First-principles data

TASK on r2SCAN geometries gives AlP (space group F-43m) doped with 3.8×10²⁰ cm⁻³ S occupying 1.56% of the P sublattice (neutral dopants arranged periodically, fixed undoped r2SCAN cell, without spin-orbit interaction) (remark: not checked against measurements) a ΔEV on doping (host-core aligned) of -0.022 eV, a VBM spectral weight of 97 %, a projection of the VBM state onto S of 0.2 %, a host-core-aligned shift of the conduction band minimum (CBM) with doping of -0.045 eV, a Bloch character retained by the conduction band edge of 99 % and a S character of the CBM of 1.3 %.

r2SCAN predicts that the 20 O atoms (those within 4 Å of the defect) at an O vacancy holding two H (charge 0; as two H on metals; the missing O was bonded to 4 Zn; nearest metals Zn at 1.9 Å, Zn at 1.9 Å, Zn at 1.9 Å, Zn at 2.2 Å and Ga at 3.5 Å) in amorphous mixed oxide of indium, gallium and zinc in the atomic proportions 5:1:6 (remark: not checked against measurements; a learned potential made the glass) has a mean initial-state O 1s core-level shift (CLS) in binding energy vs. the same atoms without the defect of -0.10 eV.

r2SCAN predicts that O grain-boundary diffusion in the (10-11)[1-210] symmetric tilt GB of HCP Ti (remark: this method missed its lab check) has an activation energy Q for diffusion parallel to [1-210], incl. any defect formation of 1.99 eV, an activation energy Q for diffusion parallel to [10-1-2], incl. any defect formation of 2.11 eV, an activation energy difference relative to bulk diffusion, along the easiest direction of -0.26 eV and a ΔQ + E_seg for the direction of lowest activation energy, with ΔQ = Qgb − Q_bulk of -0.31 eV.

r2SCAN+rVV10 gives the clean Ag(111) surface with adsorbed ethanol (molecular adsorbate, areal density 0.87 nm⁻²) a shortest bond length between an O atom of the adsorbate and an Ag atom of the surface of 2.52 Å and a maximum adsorption-induced C–O bond length change of 0.014 Å.

binary-encounter-Bethe (BEB) theory on G0W0 levels//ωB97X-D3(BJ) predicts that gaseous GaMe(Me-amd) (name: (N,N'-dimethylacetamidinato)(methyl)gallium) (remark: not checked against measurements) has a k_ion (Maxwellian electrons, kBT = 2 eV) of 1.4e-15 m³/s, a k_ion (Maxwellian electrons, kBT = 3 eV) of 7.3e-15 m³/s, a k_ion (Maxwellian electrons, kBT = 5 eV) of 3.7e-14 m³/s and a k_ion (Maxwellian electrons, kBT = 10 eV) of 1.7e-13 m³/s.

HSE06 (partly with r2SCAN force constants) + T-matrix and Boltzmann transport gives Cu at an interstitial site in diamond cubic Si (1 × 10²⁰ cm⁻³ neutral defects, each with 1 unpaired spin) (remark: the same calculation in r2SCAN missed its lab check; leaves out scattering by the defect's spin or reorientation) a lattice thermal conductivity κL at 200 K of 119 W/m-K, a lattice thermal conductivity κL at 400 K of 66.8 W/m-K and a lattice thermal conductivity κL at 600 K of 47.3 W/m-K.

DD-PBE0 on r2SCAN geometries predicts that an excess W atom in non-crystalline HfAl2O5 (total cell charge 0, mean over cells of the lowest-energy site) (remark: not checked against measurements; a learned potential made the glass; the glass settled further in some cells) has a solution energy relative to an isolated W atom of -2.44 eV.

r2SCAN gives GaAlAs2 (P-4m2) with Cd on 3.12% of the Ga sites (3.4×10²⁰ cm⁻³) (ordered alloy, periodic array of neutral dopants, at the undoped r2SCAN lattice, site symmetry -42m) (remark: not checked against measurements) an interatomic distance from Cd averaged over its first nearest neighbors (1NN) of 2.587 Å, a Cd off-center displacement of 0.00 Å and an average nearest-neighbor distance of the replaced atom in the undoped crystal of 2.460 Å.

PBEsol predicts that the band of the bend of GeH bonded to Ge and two Si (2 modes per cell) at the reacting site after the step Si-H* + Hf(NEtMe)4 → Si-Hf(NEtMe)3* + HNEtMe on Si0.5Ge0.5(100)-(2×1), with one H on each dimer atom (1.2 nm² cell) (remark: one random arrangement of the alloy; the product may have lower forms) has a mean harmonic wavenumber weighted by IR intensity of 538 cm-1.

PBE0-D3(BJ)//ωB97X-D3(BJ) predicts that the conversion of CrO2Cl2 and SiH3N(CH3)2 into CrO2(N(CH3)2)Cl and SiH3Cl by ligand exchange in the vapor phase (remark: not checked against measurements) has an enthalpy of reaction at 298 K of -69.2 kJ mol⁻¹.

HSE06 gives nitrogen on the oxygen site near the interface of a-Al2O3 on a-InGaZnO4 (d_int = 6.5 Å (in a-InGaZnO4, from interface #1)) (remark: one site in one model; shallow levels aren't counted; includes a wider rearrangement of the stack; a lower state of another sort isn't counted; its depth differs with its charge) a lowest-formation-energy charge state with the Fermi level at the valence band edge of amorphous InGaZnO4 of 7 e.

LAK on r2SCAN geometries predicts that an O atom (bonded to 2 Ga and 2 Zn; to 2 Ga and 1 Zn without the defect; 2.85 Å from the defect) at interstitial H (charge -1; as H on metal; nearest metals Zn at 1.6 Å, Zn at 1.9 Å, Zn at 2.7 Å, Ga at 2.9 Å and Zn at 3.3 Å) in amorphous mixed oxide of indium, gallium and zinc in the atomic proportions 1:3:6 (remark: such values missed their lab check; a learned potential made the glass; usually not the lowest form at this charge; includes a lasting rearrangement of the glass; the sign means little, as η is near 1) has an electric quadrupole coupling constant C_Q of the O-17 nucleus of -2.68 MHz.

ωB97M-V//ωB97X-D3(BJ) predicts that the gas-phase abstraction Ru(acac)2(CO)2 + OH → Ru(CH3C(O)CHC(CH2)O)(acac)(CO)2 + H2O (acac: acetylacetonate) (remark: this method missed its lab check on transition metals' reaction enthalpies) has an enthalpy of reaction at 298 K of -93.3 kJ mol⁻¹, a Gibbs free energy of reaction at 100 °C and 1 bar of -96.3 kJ mol⁻¹, a Gibbs free energy of reaction at 200 °C and 1 bar of -97.4 kJ mol⁻¹, a Gibbs free energy of reaction at 300 °C and 1 bar of -98.7 kJ mol⁻¹ and a Gibbs free energy of reaction at 400 °C and 1 bar of -100.0 kJ mol⁻¹.

PBEsol ΔSCF on r2SCAN+rVV10 geometries predicts that a surface Si atom (bonded to 3 C, and to C of the adsorbate; 0.1 Å above the adsorbate-free surface's top heavy atom) beside reacted GaMe3 (split into C2H6Ga (on C) and CH3 (on Si)) on clean 4H-SiC(11-20) surface (0.93 nm⁻² coverage) (remark: its lab check passed, but had no case like this; other products may be lower) has a Si 2p3/2 core-level binding energy (CLBE, from the surface's pre-adsorption vacuum level, aligned to one measured peak) of 105.19 eV and a silicon 2p3/2 core-electron binding energy shift (ΔCEBE) from the same level in the substrate of -0.38 eV.

r2SCAN+rVV10 predicts that polar orthorhombic (Pca21) HfO2 with La on 6.25% of the cation sites and Ta on 6.25% of the cation sites ((001) film at 0% biaxial strain, one quasi-random Hf28La2Ta2O64 cell, uniform polarization reversal with oxygen crossing the cation planes, through Pbcm) (remark: this method missed its lab check; real films switch at far lower fields) has an intrinsic Ec from the steepest slope of the path (forward) of 17.4 MV/cm and an intrinsic coercive field from the maximum slope of the switching path, backward of 16.9 MV/cm.

HSE06 gives near-interfacial nitrogen vacancy in the SiO2/GaN(1-100) system (0.5 Å into GaN from interface no. 1, site having 3 Ga and 1 Si atoms as bonding partners) (remark: one site in one model) a net spin moment, q = -2 of 1 μ_B, a d_min(Si-Ga) across the vacancy, q = -2 of 2.54 Å and a largest local magnetic moment by Hirshfeld analysis, on Ga, charge state -2 of 0.35 μ_B.

ωB97M-V/C-PCM//B3LYP-D4 predicts that the aqueous oxidation of the Si-H bond of Si(SiH3)3-H (a cluster model of silicon) by HO2⁻ (6 further explicit waters, etchant at 1 mol/L, an alternative to the lowest path found, multistep oxidation) (remark: this method missed its lab check; probably too high, as this functional overestimates saddles with a long O-O bond) has a free energy of activation ΔG_act (25 °C, max. rise from reactants or any prior minimum) of 96.7 kJ mol⁻¹.

rev-vdW-DF2 gives the reaction Mo((CH3)3CN)2(N(CH3)2)2* → Mo((CH3)3CN)2(N(CH3)2)* + N(CH3)2* on Si-terminated Mo3Si(110) (remark: this method missed its lab check; the barrier may be far too high, as the path may not begin at the reactant's lowest pose) an Ea from the adsorbed reactant of 0.85 eV.

rev-vdW-DF2 predicts that dissociation of adsorbed O2 into 2 adsorbed O on Ru(0001) precovered with 1.3 hexafluoroacetylacetonate per nm² (1.59 nm² cell, hfac: hexafluoroacetylacetonate) (remark: not checked against measurements; an adsorbed state may be short-lived; it may split as it lands) has a ΔE_rxn (species adsorbed separately) of -4.04 eV.

r2SCAN gives Si2V [P6222] (C40 crystal, stretched in the [2-1-10] direction, cell otherwise free to relax) (remark: run without spin, though a magnetic state lies lower at the highest stress) a relative change in volume ΔV/V0 under 1% tensile strain of 0.7 %, a relative change in volume ΔV/V0 under 2.5% tensile strain of 1.9 %, a relative change in volume ΔV/V0 under 5% tensile strain of 3.8 %, a relative change in volume ΔV/V0 under 7.5% tensile strain of 5.7 %, a relative change in volume ΔV/V0 under 10% tensile strain of 7.7 % and a relative change in volume ΔV/V0 under 12.5% tensile strain of 9.6 %.

r2SCAN gives a Si dangling bond (backed by two O and one Si) with added CH3 near the interface of SiO2 on Si0.75Ge0.25(110) strained to Si (d_int = 1.4 Å (in a-SiO2, from interface #1)) (remark: one site in one model; the site was built around H, so may be tight; a lower structure may be missing; not checked against measurements) an Eb (positive if bound) relative to an isolated CH3 radical at fixed charge 0 of 3.19 eV, an energy released on binding a free CH3 radical, EF at the VBM of Si0.75Ge0.25 of 3.14 eV, a binding energy of CH3 relative to the free radical (positive = bound), Fermi energy at the Si0.75Ge0.25 gap centre of 3.19 eV and an energy released on binding a free CH3 radical, EF at the CBM of Si0.75Ge0.25 of 3.19 eV.

rev-vdW-DF2 predicts that a cluster of 6 antimony atoms on a silanized, (101)-oriented α-cristobalite SiO2 substrate with 2.4 trimethylsilyloxy and 2.4 OH groups per square nanometre (non-reacted adsorption configuration) (remark: the same calculation in r2SCAN+rVV10 missed its lab check; may include a change of the surface itself; the flat form isn't level) has an energy difference between heaped or upright and flat-lying structures (former minus latter) of -1.92 eV.

HSE06 on r2SCAN geometries predicts that an O atom (bonded to 1 In and 2 Ga; 3.76 Å from the defect) at an O vacancy holding one H (charge -1; as H on metal; the missing O was bonded to 1 In and 2 Ga; nearest metals Ga at 1.3 Å, Ga at 1.8 Å, In at 2.4 Å, Ga at 3.1 Å and Ga at 3.6 Å) in amorphous In-Ga-O with In:Ga = 1:5 (remark: such values missed their lab check; a learned potential made the glass; the structure isn't a minimum in HSE06; it may ionize in a larger cell; metals trap two of the electrons, and in HSE06 such forms are almost never as stable as charge +1) has an electric quadrupole coupling constant C_Q of the O-17 nucleus of 4.60 MHz.

PBEsol on r2SCAN+rVV10 geometries predicts that a freestanding (001)-oriented monoclinic ZrO2 (P21/c) thin film with a thickness of 6 cation layers (1 Ti_Zr in a bare 2×1 cell of 54 Å², dopants in the first cation layer) (remark: the same calculation in r2SCAN+rVV10 missed its lab check) has a segregation energy relative to the slab center (negative = favorable) of -0.839 eV per Ti.

r2SCAN predicts that an O atom (bonded to 3 Ga; 3.39 Å from the defect) at an O vacancy (charge +2; the missing O was bonded to 4 Ga; nearest metals Ga at 2.1 Å, Ga at 2.1 Å, Ga at 2.3 Å, Ga at 2.4 Å and Ga at 3.1 Å) in Ga2O3 (amorphous) (remark: not checked against measurements; a learned potential made the glass; without the cell's charged background, about 0.2 eV higher per unit of positive charge; with the core hole its sign may differ) has an initial-state O 1s core-level binding energy shift relative to the O average in the defect-free film of 0.10 eV and an O 1s BE shift (initial state only, same atom, defective minus pristine) of 0.17 eV.

DD-RSH-CAM predicts that a Sb dopant on a S site in ordered GeSe0.25S0.75 [P-1] (ordered-alloy cell, site 2i, Ge coordination number 3, mean interatomic distance to these Ge atoms 2.44 Å) (remark: may be too deep; a charge may not be stable; this method missed its lab check on levels) has an emission bandwidth at 300 K for electron capture by a center of charge 0 of 0.26 eV.

harmonic transition-state theory on rev-vdW-DF2 gives the reaction N2H4* → 2 NH2* on Rh(211) precovered with 1.7 (MeCp) per nm² (periodic surface cell of 1.78 square nanometres) (remark: this method missed its lab check on clean surfaces' barriers; the layer has a lower arrangement that the search missed) a log10 of the forward rate coefficient in s⁻¹ at 200 °C of 9.0, a log10 of the forward rate coefficient in s⁻¹ at 300 °C of 9.7, a log10 of the forward rate coefficient in s⁻¹ at 400 °C of 10.2 and a base-10 logarithm of the per-site reverse rate constant in s⁻¹ at 300 °C and unit coverages of -10.8.

HSE06 on r2SCAN geometries gives an In atom (bonded to 5 O at 2.04 to 2.15 Å) in amorphous mixed oxide of indium, gallium and zinc in the atomic proportions 10:1:1 (pristine structure from quench run 5) (remark: such values missed their lab check, which had only other elements; a learned potential made the glass) a quadrupole coupling constant C_Q of ¹¹⁵In of 175 MHz.

r2SCAN ΔSCF on r2SCAN+rVV10 geometries gives a surface Al atom (bonded to 8 Al, and to F of the adsorbate; 0.4 Å above the adsorbate-free surface's top heavy atom) beside reacted NF3 (split into N (on Al) and 3 × F (on Al)) on bare Al(111) (coverage 0.91 per nm²) (remark: its lab check passed, but had no case like this; other products may be lower) an Al 2p3/2 core-level binding energy relative to EF (calibrated against one experimental peak) of 73.18 eV, an aluminum 2p3/2 core-electron binding energy shift (ΔCEBE) from the same level in the substrate of 0.53 eV, an Al 2p3/2 core-level shift excluding final-state screening, relative to the same line of the substrate of 0.48 eV and an Al 2p3/2 XPS shift due to final-state effects, measured from the substrate's own peak of 0.05 eV.

r2SCAN on HSE06 geometries predicts that the complex formed by a S dopant on an O site and a Zr dopant on a Hf site in monoclinic HfO2 (charge +1, spin 1/2, on the O site with 3 Hf at a mean 2.08 Å, about C1 symmetry, nucleus: O with 1 Zr at 2.06 Å and 2 Hf at 2.10 to 2.15 Å, 3.0 Å from the atom with the most spin) (remark: this charge is never the stable one; in a test radical the isotropic part was over 25% off the all-electron value) has an isotropic hyperfine parameter a for ¹⁷O of -7.31 MHz and an anisotropic part b of the ¹⁷O hyperfine interaction (A∥ = a_iso + 2b) of -4.06 MHz.

PBEsol at r2SCAN's lattice gives O on F's site next to O on F's site in CaF2 [Fm-3m] (charge +1, D2h symmetry, local vibrational mode: the 2nd highest of 2) (remark: may lie within the host's longitudinal optical band) a vibrational frequency in the harmonic approximation of 441 cm-1.

rev-vdW-DF2 gives the reaction SiH2SiH2* → 2 SiH2* on Co/Si-terminated CoSi2(110) (remark: this method missed its lab check; the saddle has no imaginary mode on a rigid slab; the barrier may be far too high, as the path may not begin at the reactant's lowest pose) an Ea from the adsorbed reactant of 0.96 eV.